Computed values

At the r²SCAN level, NbTi3Si4 (space group Pmmm) shows a density of states within about 0.4 eV of the Fermi level of 0.573 states/eV per atom.
According to PBEsol, NiAl (space group No. 123) (under -1% of biaxial strain in the (001) plane) has a density of states within about 0.4 eV of the Fermi level of 0.439 states/eV per atom.
At the PBEsol level, Cd on the Cu site in AgCu (space group No. 129) (12.5% Cd) (remark: doubtful: the k-mesh, or the interpolation on it, may be too coarse) shows a density of states within about 0.4 eV of the Fermi level of 0.264 states/eV per atom.
According to PBE, As on the C site in Si₇C (space group No. 146) (1 in 4) has a density of states within about 0.4 eV of the Fermi level of 0.200 states/eV per atom.